First-principles data

Compound; System; Method; Remark; Initial-state oxygen 1s core-electron binding energy minus its mean value in the film without defects [eV]; O 1s binding energy shift without final-state effects, relative to the same atom in the absence of the defect [eV]
amorphous InGaZnO4 (cooled at 270 K/ps); "O atom (bonded to 1 In and 2 Ga; 1.98 Å from the defect) at interstitial H (charge -1; as a hydroxyl; nearest metals In at 2.6 Å, In at 2.7 Å, Ga at 2.8 Å, In at 2.8 Å and In at 3.0 Å)"; r2SCAN meta-GGA; "not checked against measurements; a learned potential made the glass; metals trap two of the electrons, and in HSE06 such forms are almost never as stable as charge +1; includes a lasting rearrangement of the glass; without the cell's charged background, about 0.2 eV higher per unit of positive charge; with the core hole its sign may differ"; 0.43; 0.14